Simulation summary

At the DFT-PBEsol level, FePtCuNi2 [Pm] shows a density of states within about 0.4 eV of the Fermi level of 1.165 states/eV per atom, a spin polarisation near the Fermi level of -42.96 %, a largest spin moment on one atom of 2.706 μB and an energy of mixing from FePtNi3 and FePtCu3 in the R3m structure of 16.63 meV/atom.

At the DFT-PBEsol level, the S_O defect in cubic CrO6Sr2Ti [Fm-3m] (1 in 24) shows a density of states within about 0.4 eV of the Fermi level of 0.279 states/eV per atom, a spin polarisation near the Fermi level of 97.66 %, a net spin moment of the cell of 8 μB and a largest spin moment on one atom of 1.744 μB.

According to SOGGA11, a neutral Cu interstitial in Au2SnSb2 [R-3m] (35-atom cell) has a density of states within about 0.4 eV of the Fermi level of 0.464 states/eV per atom.

According to DFT-PBEsol, the Au_Pd defect (5-fold site) in tetragonal Al4LaPd2Si [P4/nmm] (1 in 8) has a density of states within about 0.4 eV of the Fermi level of 0.351 states/eV per atom.

At the r2SCAN+SOC level, cubic Laves phase Cr2Nb shows a density of states within about 0.4 eV of the Fermi level of 1.019 states/eV per atom.

According to HSE12, Sn substituting for Sb in La2Au4Ga3Sb [P-4m2] (1 in 4) has a density of states within about 0.4 eV of the Fermi level of 0.379 states/eV per atom.

At the rev-vdW-DF2 level, Ta substituting for Nb in cubic perovskite BaNbO3 [Pm-3m] (1 in 8) (remark: doubtful: the k-mesh, or the interpolation on it, may be too coarse) shows a density of states within about 0.4 eV of the Fermi level of 0.285 states/eV per atom.

At the DFT-PBEsol level, the Sn_Te⁰ defect (site 1 of 2) in triclinic La6SSn2Te3 [P-1] (36-atom cell) shows a density of states within about 0.4 eV of the Fermi level of 0.425 states/eV per atom.

At the DFT-PBEsol level, tetragonal GaNbZr [P4/nmm] shows a density of states within about 0.4 eV of the Fermi level of 0.801 states/eV per atom.

At the r2SCAN+rVV10 level, the Vac_Te⁰ defect (site 2 of 3) in trigonal S5Te3V2W2 [P3m1] (36-atom cell) shows a density of states within about 0.4 eV of the Fermi level of 0.291 states/eV per atom, a spin polarisation near the Fermi level of 9.36 %, a net spin moment of the cell of 6.022 μB and a largest spin moment on one atom of 1.216 μB.

At the DFT-r2SCAN level, the V_Zr⁰ defect (site 1 of 4) in tetragonal C4OZr8 [P-4m2] (26-atom cell) shows a density of states within about 0.4 eV of the Fermi level of 0.497 states/eV per atom.

At the DFT-r2SCAN level, trigonal Ca3Ge2In3Pd [P31m] shows a density of states within about 0.4 eV of the Fermi level of 0.309 states/eV per atom.

According to TASK, the Co_B⁰ defect (site 1 of 2) in tetragonal B4Co4MgSc [P4/mmm] (40-atom cell) has a density of states within about 0.4 eV of the Fermi level of 0.457 states/eV per atom.

At the DFT-PBEsol level, Mn3FeCo4 [Pmm2] shows a density of states within about 0.4 eV of the Fermi level of 1.358 states/eV per atom, a spin polarisation near the Fermi level of 11.63 %, a shear modulus (Hill average) of 156.8 GPa, a Young's modulus (Hill average) of 390.7 GPa, a highest zone-centre vibration of the computed cell of 324.0 cm⁻¹ and a largest spin moment on one atom of 1.439 μB.

According to rMS-RPBEl, tetragonal Al3HfZr12 [P4/mmm] has a density of states within about 0.4 eV of the Fermi level of 1.048 states/eV per atom.

According to DFT (LDA), orthorhombic Ge2Nb2Y [Fmmm] has a density of states within about 0.4 eV of the Fermi level of 0.344 states/eV per atom.

At the rMS-RPBEl level, the B_i⁰ defect in tetragonal CoPd8 [I4/mmm] (27-atom cell) shows a density of states within about 0.4 eV of the Fermi level of 1.042 states/eV per atom and a largest spin moment on one atom of 2.305 μB.

According to DFT-HSE06, MnRuBi2P2 [Pm] has a density of states within about 0.4 eV of the Fermi level of 0.206 states/eV per atom, a spin polarisation near the Fermi level of 47.55 % and a largest spin moment on one atom of 3.802 μB.

According to DFT-HSE06, tetragonal CoFeNi4S8 [I-4m2] has a density of states within about 0.4 eV of the Fermi level of 0.315 states/eV per atom.

At the DFT-r2SCAN level, the Bi_Cu defect in orthorhombic Ca2CuO3 [Immm] (20% Bi) shows a density of states within about 0.4 eV of the Fermi level of 0.160 states/eV per atom.

According to DFT-HSE06, Au5Ag5Sn2 [C2/m] has a density of states within about 0.4 eV of the Fermi level of 0.237 states/eV per atom.

According to r2SCAN+rVV10, Rh3CuAl4 [Pmmm] has a density of states within about 0.4 eV of the Fermi level of 0.344 states/eV per atom.

At the DFT-HSE06 level, the V_Te⁰ defect (site 7 of 7) in monoclinic Mo3STe7Ti [Pm] (24-atom cell) shows a density of states within about 0.4 eV of the Fermi level of 0.318 states/eV per atom.

At the DFT-r2SCAN level, A15 Cr3Ir shows a density of states within about 0.4 eV of the Fermi level of 1.307 states/eV per atom.